α-Al2O3 (R-3c), Ca on Al's site, charge +2, spin 3/2, about C3 symmetry, nucleus: Al with 6 O at 1.80 to 2.04 Å, 2.0 Å from the atom with the most spin, mean of 3 alike; DD-PBE0 on HSE06 geometries (remark: the ground state is unsure); aluminum-27 nuclear quadrupole coupling eQV_zz/h: 5.40 MHz; spin density integrated over the atom's Voronoi cell: -0.008 electrons
freestanding (001)-oriented rutile GeO2 (P42/mnm) film 10 cation layers thick, (2×2) cell, 4 H2O(ads)/78 Å² on each side; r²SCAN+rVV10 (remark: not checked against measurements; sensitive to the arrangement of H; the k-mesh can miss a band edge); bulk-referenced electron affinity (average of the two surfaces): 3.91 eV
2H-tungsten diselenide (P63/mmc, hexagonal), molybdenum dopant on a tungsten site complexed with a hydrogen interstitial defect, 2H polytype, at the measured lattice, charge +1, Cs symmetry, local vibrational mode: the 3rd highest of 3 found about its light atoms; RPBE; harmonic vibrational frequency: 720 cm^-1
β-Si3N4(0001) with 6.0 NH2 and 6.0 NH per nm², band of the N-C stretch of CH2 bonded to C and N (mixed with the rock of CH3 bonded to C; C-C stretch of CH3 bonded to C; one mode per cell) at the reacting site after the step N-Hf(NH2)(NEtMe)2* + NH3 → N-Hf(NH2)2(NEtMe)* + HNEtMe (earlier: Hf(NEtMe)4 binds at N-H and loses NEtMe as HNEtMe, then NH3 replaces the grafted group's NEtMe with NH2, releasing HNEtMe), 1.5 nm² cell; DFT-PBEsol (remark: such values missed their lab check in r2SCAN+rVV10; the product may have lower forms); harmonic frequency: 876 cm^-1